{"formula": "W deposition on an W(110) substrate by thermal ALD with sequential exposures to WOCl₄ and then CH₃CH₂OH", "case": "doses: 10 Pa for 2 s then 100 Pa for 10 s, with 5 s purges", "xc": "a mean-field microkinetic model on RPBE//rev-vdW-DF2 (worse than guessing on published processes)", "remark": "this model missed its lab check; etching, with solid WC favoured; that may be false, as this functional puts deposition too far uphill; etching may be this functional's error", "net GPC (W, 400 °C) [atoms/nm²]": -0.47}